Within r²SCAN, W4IrPt3 intermetallic (Fmm2, #42) (-1.6% uniaxial strain along [010]) is found to have a distance from W to its farthest first-shell neighbor of 2.862 Å and an avg. transverse strain ε_T of 0.417 %.